Computed values

Ge-N cleavage by aqueous OH⁻ etchant on surface-oxidized Ge nitride (surface cluster model GeF₃-NHGe(OH)₃), extra explicit waters: 3, etchant: 1 M, mechanism: associative by ωB97M-V/SMD//B3LYP-D4 (remark: this method missed its lab check) => gas-phase electronic part of the Gibbs energy barrier at 25 °C 49.6 kJ/mol, continuum solvation part of the Gibbs energy barrier at 25 °C -2.1 kJ/mol, zero-point part of the Gibbs energy barrier at 25 °C -10.3 kJ/mol, thermal enthalpy part of the Gibbs energy barrier at 25 °C -5.9 kJ/mol, entropic (-TΔS) part of the Gibbs energy barrier at 25 °C 13.3 kJ/mol
the reaction Pt(acac)2* + O* → Pt(CH3C(O)CHC(CH2)O)(acac)* + OH* on Pt(111), acac: acetylacetonate by harmonic transition-state theory on rev-vdW-DF2 (remark: this method missed its lab check on barriers; the barrier may be too low, as DFT didn't follow the whole path) => log10 of the forward rate constant in s⁻¹ (200 °C, per site at unit coverages) 4.3, log10 of the forward rate constant in s⁻¹ (300 °C, per site at unit coverages) 5.7, log10 of the forward rate constant in s⁻¹ (400 °C, per site at unit coverages) 6.7, log10 of the backward rate constant in s⁻¹ (300 °C, per site at unit coverages) 3.9
indium gallium oxide (amorphous, 1 In per 1 Ga), Ga atom (bonded to 5 O; 3.44 Å from the defect) at an O vacancy holding one H (charge -1; as H on metal; the missing O was bonded to 3 In and 1 Ga; nearest metals Ga at 1.9 Å, In at 2.4 Å, In at 2.6 Å, In at 2.7 Å and In at 3.1 Å) by LAK on r²SCAN geometries (remark: such values missed their lab check; a learned potential made the glass; it may ionize in a larger cell; metals trap two of the electrons, and in HSE06 such forms are almost never as stable as charge +1; includes a lasting rearrangement of the glass) => quadrupole coupling C_Q of ⁷¹Ga 19.3 MHz
indium gallium oxide (amorphous, 2 In per 1 Ga), random atom, without defects by HSE06 ΔSCF on r²SCAN geometries (remark: not checked against measurements; a learned potential made the glass) => core-level Ga 2p binding-energy shift (relative to its element's mean in the defect-free film, mean over 16 sites) 0.01 eV, core-level Ga 2p binding-energy shift (relative to its element's mean in the defect-free film, lowest of 16 sites) -0.69 eV, core-level Ga 2p binding-energy shift (relative to its element's mean in the defect-free film, highest of 16 sites) 0.47 eV, scatter (1σ) of the core-level Ga 2p binding-energy shift (over 16 sites) 0.29 eV, core-level Ga 2p binding-energy shift (relative to its element's mean in the defect-free film, mean over the 7 sites where it's bonded to 4 O) 0.08 eV, core-level Ga 2p binding-energy shift (relative to its element's mean in the defect-free film, mean over the 8 sites where it's bonded to 5 O) 0.04 eV
ordered Ga₀.₇₅Al₀.₂₅P (P-43m, No. 215), substitutional copper on the aluminum site, ordered alloy, elemental reference states for all atomic chemical potentials by rev-vdW-DF2 with HSE06 band edges (remark: not checked against measurements) => formation energy with Fermi level in mid gap 1.91 eV, most stable charge with Fermi level in mid gap -2 e
dissociation of adsorbed SiH₂OC(CH₃)(CHC(CH₃)(O)) into acac* and SiH₂* on Ru(10-11), acac: acetylacetonate by optB88-vdW//rev-vdW-DF2 (remark: not checked against measurements) => reaction energy (each species adsorbed separately) -0.59 eV
the gas-phase protolysis Rh(C2H4)2(acac) + HBr → Rh(C2H4)2Br + Hacac, Hacac: acetylacetone (enol), acac: acetylacetonate by transition-state theory with Eckart tunneling on r²SCAN-D4//ωB97X-D3(BJ) (remark: the same calculation in ωB97M-V missed its lab check on rates) => log10 of the rate constant in cm³ molecule⁻¹ s⁻¹ (100 °C, high-pressure limit) -14.5, log10 of the rate constant in cm³ molecule⁻¹ s⁻¹ (200 °C, high-pressure limit) -14.2, log10 of the rate constant in cm³ molecule⁻¹ s⁻¹ (300 °C, high-pressure limit) -14.0, log10 of the rate constant in cm³ molecule⁻¹ s⁻¹ (400 °C, high-pressure limit) -13.9
monoclinic HfO₂ (P2₁/c, No. 14), hydrogen interstitial adjacent to substitutional niobium on the hafnium site, spin magnetic moments of 0 and 1 μB in charge states 0 and -1, respectively by DD-r²SCAN (remark: such values missed their lab check) => emission width at 0 K (electron capture at charge 0) 0.54 eV
(111)-oriented Cu₂O with a clean surface, reaction Cu* + HfCl4(g) → [1 Hf in Cu's place, with 3 Cl adsorbed]* + CuCl(g) at a top Cu atom (originally bonded to 1 O), 1.24 nm² slab cell by RPBE//r²SCAN+rVV10 (remark: not checked against measurements; a state may be metastable) => reaction energy of the conversion -0.24 eV
reaction SiH3N(CH3)2* → N(CH3)2* + SiH3* on Ni/Si-terminated NiSi(111) precovered with 1.9 (EtCp) per nm², slab cell with a surface area of 1.54 nm² by rev-vdW-DF2 (remark: this method missed its lab check on clean surfaces' barriers) => activation barrier from the adsorbed reactant 0.27 eV
bare Co(0001), ordered monolayer of the alcohol C18H38O (R-OH → RO* + ½ H2, R = octadecyl), 5.44 molecules per nm², 2 per cell by rev-vdW-DF2 (remark: this kind of calculation missed its lab check) => monolayer thickness (from the uncoated surface's top atom to the molecules', not counting H) 23.0 Å
Al (Fm-3m, No. 225), vacancy-trapped iodine, I in 12-fold Al coordination by r²SCAN+rVV10 on rescaled r²SCAN geometries (remark: not checked against measurements; the small cell strains the interstitial, raising its energy) => binding energy of interstitial I to the vacancy (positive if they attract, without zero-point energy) 4.14 eV, binding energy of interstitial I to the vacancy (positive if they attract, with zero-point energy from r2SCAN) 4.14 eV
bixbyite In2O3 (Ia-3), Ga on In's site next to Mg on In's site, charge 0, spin 1/2, on the In site with 6 O at a mean 2.18 Å and the In site with 6 O at a mean 2.19 Å, about C1 symmetry, nucleus: O with 1 Mg at 2.09 Å and 3 In at 2.18 to 2.29 Å, 2.58 Å from the atom with the most spin by r²SCAN on HSE06 geometries (remark: a lower, rearranged state exists; in a test radical the isotropic part was over 25% off the all-electron value) => isotropic ¹⁷O hyperfine coupling a -35.4 MHz, axial ¹⁷O hyperfine coupling b (A∥ = a + 2b) -30.8 MHz
metal-insulator-metal stack of monoclinic (010) ZrO₂ with (001) TiN electrodes and an additional oxygen dose of 5.5 × 10¹⁴ atoms/cm², O atom (bonded to 2 Zr at 1.98 to 2.39 Å and 1 Ti at 1.99 Å; 2.7 Å from the defect's centre; 2.1 Å into the monoclinic ZrO2(010) from the electrode's outer plane) at Cl on N's site (in the electrode's outer plane) in a stack by r²SCAN ΔSCF (remark: atoms' shifts narrowly missed their lab check; one small model of the interface) => core-level O 1s binding-energy shift (relative to the same atom without the defect) -0.23 eV
In-Ga-Zn oxide (amorphous, 5:1:3 metal atomic ratio), O atom (bonded to 3 In and 1 Zn; to 3 In without the defect; 2.98 Å from the defect) at an O vacancy holding one H (charge -1; as H on metal; the missing O was bonded to 2 In and 2 Zn; nearest metals In at 1.6 Å, In at 2.0 Å, Zn at 2.1 Å, Zn at 3.2 Å and Zn at 3.5 Å) by HSE06 on r²SCAN geometries (remark: such values missed their lab check; a learned potential made the glass; metals trap two of the electrons, and in HSE06 such forms are almost never as stable as charge +1) => quadrupole coupling C_Q of ¹⁷O 3.56 MHz
gaseous WOCl2, name: dichlorooxotungsten by binary-encounter-Bethe (BEB) theory on G0W0 levels//ωB97X-D3(BJ) (remark: not checked against measurements; a ground state's spin is unsure) => electron-impact ionization rate coefficient (Maxwellian electrons, kT = 2 eV) 2.9e-16 m³/s, electron-impact ionization rate coefficient (Maxwellian electrons, kT = 3 eV) 2.5e-15 m³/s, electron-impact ionization rate coefficient (Maxwellian electrons, kT = 5 eV) 1.7e-14 m³/s, electron-impact ionization rate coefficient (Maxwellian electrons, kT = 10 eV) 9e-14 m³/s
polar orthorhombic (Pca21) HfO2 with Sc on 6.25% of the cation sites and compensating vacancies on 1.56% of the O sites, (001) film at +2% biaxial strain, one quasi-random Hf30Sc2O63 cell, uniform polarization reversal with the polar and spacer layers swapping roles by HSE06 on r²SCAN+rVV10 geometries => computed band gap (at the transition state) 5.23 eV
the gas-phase dissociative electron attachment e⁻ + SeMe(OtBu) → SeMe + OtBu⁻ by ωB97M-V//ωB97X-D3(BJ) (remark: not checked against measurements) => thermochemical threshold energy at 0 K 0.48 eV
the reactant complex of the gas-phase abstraction Mo((CH3)3CN)2Cl2 + SiCl3 → Mo((CH3)3CN)2Cl + SiCl4, doublet by r²SCAN-D4//ωB97X-D3(BJ) (remark: not checked against measurements) => enthalpy at 298 K relative to the separated reactants -32.1 kJ/mol
zinc-blende SiC, silicon vacancy adjacent to substitutional nitrogen on the carbon site, lowest-energy structure taken separately for each charge by r2SCAN (remark: the spin is unsure; not checked against measurements) => relaxation volume (charge -1, Fermi level at the valence band top) -0.3 Å³, relaxation volume (charge -1, Fermi level at the conduction band bottom) 0.2 Å³, slope of the formation energy with tensile biaxial strain in the (001) plane (charge -1, Fermi level at the valence band top) 6 meV/%, slope of the formation energy with tensile strain under uniaxial stress along [110] (charge -1, Fermi level at the valence band top, minimum over orientations) -29 meV/%, slope of the formation energy with tensile strain under uniaxial stress along [110] (charge -1, Fermi level at the valence band top, maximum over orientations) 35 meV/%
glassy LaAlO₃, reaction Al-O + H2 → Al-H + H-O of one molecule with one Al-O bond, final state for a typical Al–O bond (1.76 Å), Al coordinated by 4 O, leaving O coordinated by 2 Al and 1 La, angles to the bond 113° and 125° by r²SCAN+rVV10 (remark: a learned potential made the glass; other bonds change too; the attacked bond doesn't fully break) => Bader charge of the attacked Al 2.46 e, Bader charge of the leaving O -1.53 e, Bader charge of the molecule's attacking H -0.70 e, Bader charge of the transferred H 0.63 e
bond cleavage in SiClOCH₃* to yield CH₃O* and SiCl* on the Si-terminated HfSi(210) slab (bulk cell with b < c < a) by RPBE//rev-vdW-DF2 (remark: not checked against measurements) => reaction energy (each species adsorbed separately) -0.25 eV
alpha-Al₂O₃, substitutional zirconium on the aluminum site adjacent to substitutional carbon on the aluminum site, charge -1, spin 1/2, about C1 symmetry, nucleus: O with 3 Al at 1.76 to 1.84 Å, 2.49 Å from the atom with the most spin by r²SCAN on HSE06 geometries (remark: this charge is never the stable one; in a test radical the isotropic part was over 25% off the all-electron value) => isotropic ¹⁷O hyperfine coupling a -43.5 MHz, axial ¹⁷O hyperfine coupling b (A∥ = a + 2b) -7.67 MHz
In-Ga-Zn oxide (amorphous, 3:1:1 metal atomic ratio), O atom (bonded to 3 In and 1 Zn; 2.71 Å from the defect) at an O vacancy (charge +2; the missing O was bonded to 3 In and 1 Zn; nearest metals In at 2.2 Å, In at 2.4 Å, Zn at 2.7 Å, In at 2.7 Å and Zn at 2.9 Å) by r2SCAN (remark: not checked against measurements; a learned potential made the glass; without the cell's charged background, about 0.2 eV higher per unit of positive charge; with the core hole its sign may differ) => initial-state O 1s binding-energy shift (relative to its element's mean in the defect-free film) 1.00 eV, initial-state O 1s binding-energy shift (relative to the same atom without the defect) 0.47 eV